First-principles data

Pt2Ge2TeSe in P21, -2% uniaxial strain along [010]
functional: PBEsol
remark: doubtful: the gap is so narrow that the bands may be inverted
hole effective mass (harmonic mean over directions): 0.231 m_e

NiPt2Zr3Si3 in Imm2, no. 44
functional: TASK
remark: doubtful
hole effective mass (harmonic mean over directions): 0.687 m_e

BaSr2MgAs2O in I4mm
functional: TASK
hole effective mass (harmonic mean over directions): 0.541 m_e

CsBrF6 in R-3m, no. 166, -1.5% [0001] uniaxial strain
functional: HSE06
remark: doubtful
hole effective mass (harmonic mean over directions): 6.582 m_e

Mo2MgCaN6 in P1, no. 1, -1% equibiaxial strain in (010)
functional: PBEsol
remark: doubtful: it relaxed to a cell whose proportions differ from the given one's by over 8%
hole effective mass (harmonic mean over directions): 0.960 m_e
E_strained − E_unstrained: 1.499 meV per atom
average in-plane stress (tensile positive): -1.604 GPa

Sc2GeTe in I-42d, no. 122
functional: PBEsol
hole effective mass (harmonic mean over directions): 0.703 m_e

Ba2LuBiO6 in C2/m
functional: r2SCAN
remark: doubtful
hole effective mass (harmonic mean over directions): 1.031 m_e

Pb3O4 in P42/mbc, no. 135, -1.2% [110] uniaxial strain
functional: PBEsol
hole effective mass (harmonic mean over directions): 1.033 m_e
E_strained − E_unstrained: 0.670 meV per atom
longitudinal stress in uniaxial tension (+) or compression (−): -0.754 GPa

Ba2MnB2O6 in R-3m
functional: PBEsol
remark: not the ground state; doubtful
hole effective mass (harmonic mean over directions): 2.226 m_e

PbTe in Cmcm
functional: r2SCAN+rVV10
remark: doubtful
hole effective mass (harmonic mean over directions): 0.177 m_e
experimental value: PbTe (Fm-3m): hole mass = 0.2 m_e (overall value)

In4GaB2N7 in Imm2
functional: r2SCAN
hole effective mass (harmonic mean over directions): 0.266 m_e

open-framework Si (Si24)
functional: LDA
hole effective mass (harmonic mean over directions): 0.295 m_e
experimental value: Si (Fd-3m): hole mass = 0.537 m_e

Sr2LaO3F in P4/nmm
functional: PBEsol
hole effective mass (harmonic mean over directions): 1.500 m_e

Hg2PdK2Cl8 in C2/m, no. 12
functional: rVV10
hole effective mass (harmonic mean over directions): 3.288 m_e
G_VRH: 8.68 GPa
E_Hill: 22.78 GPa
Poisson's ratio (Hill): 0.312
longitudinal sound velocity vl (polycrystalline): 2.743 km/s

PbSrK2I6 in Fm-3m, no. 225, fixed K2CaPbI6 cell
functional: r2SCAN
hole effective mass (harmonic mean over directions): 0.780 m_e

CdI2-type SiS2 in P-3m1, +2.25% shear strain between [0001] and [11-20]
functional: vdW-DF2
remark: doubtful
hole effective mass (harmonic mean over directions): 1.165 m_e

ZrBi2Ag2O4Se2 in I4/mmm, no. 139, +0.75% equibiaxial strain in (001)
functional: r2SCAN
hole effective mass (harmonic mean over directions): 0.626 m_e
median ħω of optical transitions: 4.441 eV
E_strained − E_unstrained: 1.426 meV per atom
average in-plane stress (tensile positive): 1.956 GPa

InCa2SbO6 in R3, no. 146
functional: PBEsol
hole effective mass (harmonic mean over directions): 3.083 m_e
G_VRH: 63.15 GPa
E_Hill: 164.8 GPa
elastic modulus C11: 258.4 GPa
elastic modulus C12: 127.6 GPa

Cd3Zn2STe4 in R3m
functional: r2SCAN
hole effective mass (harmonic mean over directions): 0.248 m_e

C4H12Ge in Pnma, no. 62
functional: rVV10
hole effective mass (harmonic mean over directions): 2.307 m_e

MgCd4S5 in I-4m2, no. 119
functional: PBEsol
hole effective mass (harmonic mean over directions): 0.380 m_e
G_VRH: 17.55 GPa
E_Hill: 48.03 GPa
elastic modulus C11: 90.98 GPa
elastic modulus C12: 38.40 GPa

K2Li4UO6 in P-3m1
functional: PBEsol+U+D3(BJ)
remark: doubtful
hole effective mass (harmonic mean over directions): 2.210 m_e

W3S2Se4 in P3m1, no. 156
functional: rev-vdW-DF2
remark: doubtful
hole effective mass (harmonic mean over directions): 0.928 m_e

SnSrCs2GeS4 in Cm, no. 8
functional: mBJ
hole effective mass (harmonic mean over directions): 0.775 m_e